Computed values

Calculations on interstitial Ta in α-Al2O3 (R-3c) (charge -1, spin 1, about C1 symmetry, nucleus: Al with 3 O at 1.78 to 1.90 Å, 2.61 Å from the atom with the most spin) with DD-PBE0 on HSE06 geometries (remark: this charge is never the stable one; the ground state is unsure; the isotropic part lacks core polarization) yield an isotropic component of the aluminum-27 hyperfine interaction of 44.8 MHz and a b(²⁷Al) = (A∥ − A_iso)/2 of 6.56 MHz.

Calculations on C on N's site next to Y on Al's site in wurtzite AlN (P63mc) (charge 0, spin 1/2, about C3v symmetry, nucleus: Al with 4 N at 1.88 to 1.89 Å, 4.19 Å from the atom with the most spin, mean of 6 alike) with r2SCAN on HSE06 geometries (remark: the isotropic part lacks core polarization) yield an isotropic component of the aluminum-27 hyperfine interaction of 0.95 MHz and a b(²⁷Al) = (A∥ − A_iso)/2 of 0.53 MHz.